At the CCSD(T)//ωB97X-D3(BJ) level, the gas-phase dissociative ionization e⁻ + HfF2(NMe2) → HfF2 + NMe2⁺ (rearranged) + 2 e⁻ (remark: not checked against measurements; the spin-orbit correction may lower a closed shell slightly too much) shows a thermochemical threshold energy at 0 K of 9.55 eV.

At the LAK on r²SCAN geometries level, an O atom (bonded to 3 Ga; 3.31 Å from the defect) at an O vacancy holding one H (charge -1; as H on metal; the missing O was bonded to 1 In, 1 Ga and 1 Zn; nearest metals Ga at 1.5 Å, In at 1.8 Å, Zn at 2.3 Å, In at 3.4 Å and Ga at 3.6 Å) in amorphous In-Ga-Zn oxide (In:Ga:Zn = 1:4:1) (remark: such values missed their lab check; a learned potential made the glass; metals trap two of the electrons, and in HSE06 such forms are almost never as stable as charge +1) shows a quadrupole coupling C_Q of ¹⁷O of 4.12 MHz.

According to RPBE on rescaled r²SCAN geometries, the P(i) defect in tantalum mononitride [P-6m2, No. 187] (P kicks out one N and occupies its site, P2 partial pressure of 1 bar, neglecting compound formation) (remark: not checked against measurements; the small cell strains the interstitial, raising its energy) has a log10 of the solubility in P atoms per host atom (100 °C) of -86.7, a log10 of the solubility in P atoms per host atom (400 °C) of -50.2 and a log10 of the solubility in P atoms per host atom (800 °C) of -33.2.

According to DFT-HSE06, a complex of an interstitial hydrogen atom and substitutional vanadium on the silicon site in 4H-carborundum [P6_3mc, No. 186] (4H polytype, charge +1, spin 1/2, on the quasi-cubic site of Si, about C1 symmetry, nucleus: C with 4 Si at 1.85 to 1.89 Å, 3.95 Å from the atom with the most spin) has an isotropic ¹³C hyperfine coupling a of 8.25 MHz, an axial ¹³C hyperfine coupling b (A∥ = a + 2b) of 1.19 MHz, a net spin on the atom (in its Voronoi cell) of 0.009 electrons, a net s spin on the atom (in its PAW sphere) of 0.001 electrons and a net p spin on the atom (in its PAW sphere) of 0.005 electrons.

According to HSE06 ΔSCF on r²SCAN+rVV10 geometries, a surface As atom (bonded to 2 Ga and In, and to F of the adsorbate; 0.6 Å below the adsorbate-free surface's top heavy atom) beside reacted XeF2 (split into Xe (with no bond to the surface), F (on Ga) and F (on As)) on bare In0.5Ga0.5As(110) (coverage 0.69 per nm²) (remark: its lab check passed, but had no case like this; the alloy is an ordered stand-in; other products may be lower) has a core-level As 3d5/2 binding-energy shift (relative to the substrate's own line) of 1.47 eV.

According to r²SCAN ΔSCF on r²SCAN+rVV10 geometries, a surface Ge atom (bonded to O and 2 Ge, and to F of the adsorbate; 1.7 Å below the adsorbate-free surface's top heavy atom) beside reacted ClF3 (split into ClF (with no bond to the surface) and 2 × F (on Ge)) on (2×1)-reconstructed Ge(100) surface with one Ge–OH and one Ge–H per dimer, all Ge–OH on the same side of the row (θ = 0.78 nm⁻²) (remark: a 3p hole stands in for the 3d one; other products may be lower) has a core-level Ge 3d5/2 binding energy (from the vacuum level of the adsorbate-free surface, calibrated to one measured line) of 35.10 eV, a core-level Ge 3d5/2 binding-energy shift (relative to the substrate's own line) of 1.26 eV, an initial-state part of the Ge 3d5/2 shift (relative to the substrate's own line) of 0.68 eV and a final-state (screening) part of the Ge 3d5/2 shift (relative to the substrate's own line) of 0.58 eV.

According to rev-vdW-DF2, the reaction Ir(C2H4)2(Cp)* → Ir(cyclo[CCHCHCHCH])(C2H4)2* + H* on Ir(111) precovered with 5.0 O per nm² (slab cell with a surface area of 1.61 nm²) (remark: this method missed its lab check on clean surfaces' barriers; the barrier may be too low, as DFT didn't follow the whole path; any barrier to entering the layer is left out; no saddle, as the path falls straight to the products) has an energy of the proposed path's top relative to the gas-phase reactant of -0.92 eV.

At the harmonic transition-state theory on RPBE//rev-vdW-DF2 level, bond scission in CCO* to give CO* and a carbon adatom on Mo(321) with a pre-existing oxygen adlayer of 18.9 atoms per nm² (slab cell with a surface area of 1.11 nm²) (remark: the surface itself rearranges; the layer rearranges into a higher form than its reference, and a lower one may exist; an adsorbed state may be short-lived; the layer has a lower arrangement that the search missed; counts from the reactant's rearranged layer; may include a further rebuilding of the surface) shows a log10 of the backward rate constant in s⁻¹ (300 °C, per site at unit coverages) of -34.3.

According to ωB97M-V//ωB97X-D3(BJ), the gas-phase dissociation BMe2(hfac)⁺ → BMe(hfac) + CH3⁺ (hfac: hexafluoroacetylacetonato) (remark: not checked against measurements) has a dissociation energy at 0 K of 2.36 eV.

At the LAK ΔSCF on r²SCAN geometries level, an In atom (neighbours O at 2.12, 2.18, 2.21 and 2.31 Å; H at 1.74 Å; nearest metal Ga at 3.02 Å; 1.74 Å from the defect) at an O vacancy with one H 2.1 Å away (charge -1; as H on metal; the missing O was bonded to 2 In and 1 Ga; the metals nearest to the vacant site are Ga at 1.5 Å, In at 1.7 Å, In at 2.3 Å, Ga at 3.8 Å and In at 3.9 Å) in amorphous In-Ga-Zn oxide (In:Ga:Zn = 2:1:1) (remark: not checked against measurements; a learned potential made the glass; metals trap two of the electrons, and in HSE06 such forms are almost never as stable as charge +1; without the cell's charged background, about 0.2 eV higher per unit of positive charge) shows a core-level In 3d binding-energy shift (relative to its element's mean in the defect-free film) of 0.08 eV.

According to DFT-r2SCAN, the recoil ejection of Ti from the surface of initially bare TiN(100), then modified (added O: 11.2 per nm²) (kick along the outward normal to the Ti atom, which has 1 Ti-N and 4 Ti-O bonds to the surface and lies 0.42 Å below the highest atom, 0.71 nm² cell at 0 K) has a length of its Ti-N bond to the surface (before the kick) of 1.87 Å, a mean length of its Ti-O bonds to the surface (before the kick) of 1.95 Å, a Bader charge of the kicked Ti (before the kick) of 2.14 e, a mean Bader charge of the N bonded to it (before the kick) of -1.31 e and a mean Bader charge of the O bonded to it (before the kick) of -1.13 e.

At the r²SCAN molecular dynamics level, the recoil ejection of Hf from the surface of hydroxylated monoclinic HfO2(-111), with 2.3 terminal OH, 2.3 bridging OH and 2.3 H2O per nm² (kick along the outward normal to the Hf atom, which has 6 Hf-O bonds to the surface and lies 2.31 Å below the highest atom, 1.31 nm² cell at 0 K, one trajectory after a recoil of 20.85 eV, the departing fragment being the kicked atoms with any ligands that hung on them, less any that have broken away) (remark: may be off, as the trajectory didn't conserve energy well) shows a magnetic moment within the departing fragment's atomic spheres (at 122.8 fs) of 0.00 μB, a magnetic moment within the departing fragment's atomic spheres (at 155.8 fs) of 0.00 μB, a magnetic moment within the departing fragment's atomic spheres (at 194.89 fs) of 0.00 μB, a magnetic moment within the departing fragment's atomic spheres (at 249.37 fs) of 0.00 μB, a magnetic moment within the departing fragment's atomic spheres (at 298.88 fs) of 0.00 μB and a magnetic moment within the departing fragment's atomic spheres (at 346.42 fs) of 0.00 μB.